{"compound": "a-InGaZnO4 (low density, 4.75 g/cc)", "system": "H atom (neighbours In at 2.18 Å (which has 5 O); nearest O at 2.67 and 2.68 Å; H at 0.884 Å) at an O vacancy holding two H (charge +1; as H2; the missing O was bonded to 2 In, 1 Ga and 1 Zn; nearest metals Zn at 2.2 Å, Ga at 2.3 Å, In at 2.6 Å, In at 2.6 Å and Ga at 3.2 Å)", "method": "LAK on r²SCAN geometries", "remark": "not checked against measurements; a learned potential made the glass; this form is never the stable one in HSE06", "isotropic ¹H HFCC [MHz]": 264, "principal ¹H hyperfine coupling constant of least magnitude [MHz]": 257, "middle eigenvalue of the ¹H hyperfine matrix (ordered by magnitude) [MHz]": 260, "¹H A-tensor principal value (largest by absolute value) [MHz]": 274}